Computed values

Q: What does harmonic transition-state theory on RPBE//rev-vdW-DF2 give for the reaction HCOOH* → CHOH* + O* on Mo(110) precovered with 3.6 PF3 per nm² (1.12 nm² cell)?
A: The decadic logarithm of the forward rate coefficient in s⁻¹ at 200 °C is 10.4, the decadic logarithm of the forward rate coefficient in s⁻¹ at 300 °C is 10.9, the decadic logarithm of the forward rate coefficient in s⁻¹ at 400 °C is 11.3 and the log10 of the reverse rate constant in s⁻¹ at 300 °C, per site at unit coverages is -2.8.